Calculated properties

Compound	Case	Method	Remark	Result
Cr single atom on freestanding graphene with a one-hexagon pore whose 6 edge atoms are singly passivated by F	-	RPBE on r2SCAN+rVV10 geometries	the same calculation in r2SCAN+rVV10 missed its lab check	energy at the penetration transition state, referenced to the free atom 0.51 eV; energy at the top of the pass-through path measured from the adatom state on the pristine monolayer 0.46 eV
non-crystalline In–Ga–Zn oxide with [In]:[Ga]:[Zn] = 4:2:3	O atom (bonded to 2 In and 2 Zn at 2.02 to 2.26 Å), defect-free, quenched sample 3	r2SCAN	such values missed their lab check; a learned potential made the glass	¹⁷O NMR quadrupolar coupling parameter C_Q -1.41 MHz; η (EFG) 0.10
Pca2₁ HfO2 with 3.12% Te on the cation sites	stress-free, one quasi-random Hf31TeO64 cell, uniform polarization reversal through the tetragonal structure	LDA	not checked against measurements	polarization switching barrier 82.5 meV per formula unit; energy of the switched state relative to the initial state, with the dopant sites unchanged 0.1 meV per formula unit; half of the polarisation reversal 2P_s along the c-axis 54.8 μC/cm²
reaction CCHCHC* → CHCHC* + C* on Mo/Si-terminated tetragonal MoSi2(110)	-	harmonic transition-state theory on RPBE//rev-vdW-DF2	the surface itself rearranges; a much lower path may exist	log10 k_fwd (s⁻¹) at 200 °C -6.2; log10 k_fwd (s⁻¹) at 300 °C -2.7; log10 k_fwd (s⁻¹) at 400 °C -0.3; lg(k_rev/s⁻¹) at 300 °C, site-normalised, unit coverages -3.8